First-principles data

The (100) face of MnNi2Zn in I4/mmm, tetragonal (5.6 Å thick film) was studied in HSE12s (remark: doubtful: it includes the strain energy of another functional's geometry), where its surface energy σ equals 0.96 J/m².
Within MACE-MPA-0 (machine-learned potential), the (101) surface of Sc2Cu2Bi in P4/mbm (8.4 Å film) is found to have a surface energy σ of 1.04 J/m².
The (0001) face of Fr2RbSb in P63/mmc, hexagonal (6.0 Å thick film) was studied in DFT-PBEsol, where its surface energy σ equals 0.12 J/m².
Within DFT-r2SCAN, the (100) surface of Ga2Al3P5 in C2 (12.9 Å film) is found to have a surface energy σ of 1.71 J/m².
Within DFT-HSE06, the (010) surface of Pb4S3Se in P21/m (4.2 Å film) is found to have a surface energy σ of 0.16 J/m².
The (110) face of Ir2NiGe4 in C2/m, monoclinic (10.1 Å thick film) was studied in DFT-HSE06 (remark: doubtful: it includes the strain energy of another functional's geometry), where its surface energy σ equals 1.51 J/m².
The (100) face of KFeAs in P4/nmm, tetragonal (5.8 Å thick film) was studied in DFT-PBEsol, where its surface energy σ equals 0.59 J/m².
Within PET-OMat-S (machine-learned potential), the (10-11) face of Fe3SnGe in R-3m, rhombohedral (4.2 Å thick film) is found to have a surface energy σ of 1.14 J/m².
Within DFT-PBEsol, the (11-20) face of W2RuNi2Si4 in P3m1, trigonal (7.8 Å thick film) is found to have a surface energy σ of 2.02 J/m².
The (100) face of ordered Sn0.5Si2Ge1.5C in Imm2, orthorhombic (7.0 Å thick film) was studied in DFT-HSE06 (remark: doubtful: it includes the strain energy of another functional's geometry), where its surface energy σ equals 0.93 J/m².
The (110) face of Y2PtAg in P4/mmm, tetragonal (7.4 Å thick film) was studied in WC (remark: doubtful: it includes the strain energy of another functional's geometry), where its surface energy σ equals 1.24 J/m².
Within DFT-r2SCAN, the (110) face of Ga2AsBi in I-42d, tetragonal (19.1 Å thick film) is found to have a surface energy σ of 0.54 J/m².
Within PET-OMat-S (machine-learned potential), the (100) face of SrGaAlSe4 in P4/nbm, tetragonal (11.5 Å thick film) is found to have a surface energy σ of 0.17 J/m².
Within DFT-HSE06, the (10-11) face of Pt4Ag in R-3m, rhombohedral (7.2 Å thick film) (remark: doubtful: it includes the strain energy of another functional's geometry) is found to have a surface energy σ of 1.76 J/m².
Within r²SCAN+rVV10, the (11-20) surface of CoCu5Al in R3m (5.1 Å film) (remark: doubtful: it includes the strain energy of another functional's geometry) is found to have a surface energy σ of 1.94 J/m².
The (101) face of PtAu in P4/nmm, tetragonal (10.6 Å thick film) was studied in EAM (force field), where its surface energy σ equals 1.00 J/m².
The (100) surface of Cs2SnCl2At2 in I4/mmm (5.6 Å film) was studied in DFT-PBEsol, where its surface energy σ equals 0.12 J/m².
The (001) surface of SrGeSe3 in C2/m (9.4 Å film) was studied in DFT-PBEsol, where its surface energy σ equals 0.20 J/m².
The (100) face of Sr2MgIn2 in P4/mbm, tetragonal (11.9 Å thick film) was studied in DFT-r2SCAN, where its surface energy σ equals 0.63 J/m².
Within DFT-PBEsol, the (010) face of Mg3Au2Zn4 in C2/m, monoclinic (4.3 Å thick film) is found to have a surface energy σ of 1.01 J/m².
Within HSE12s+SOC, the (11-20) surface of LaCu2InO4 in P-3m1 (3.6 Å film) (remark: doubtful: it includes the strain energy of another functional's geometry) is found to have a surface energy σ of 0.46 J/m².
Within MACE-MPA-0 (machine-learned potential), the (10-11) surface of ZrCo6Si6 in P6/mmm (7.3 Å film) is found to have a surface energy σ of 2.02 J/m².
The (100) face of Sc4Bi2O in I4/mmm, tetragonal (4.3 Å thick film) was studied in MACE-MPA-0 (machine-learned potential), where its surface energy σ equals 0.70 J/m².
The (001) face of RbO3 in P21/c, monoclinic (7.4 Å thick film) was studied in DFT-r2SCAN (remark: doubtful: it includes the strain energy of another functional's geometry), where its surface energy σ equals 0.14 J/m².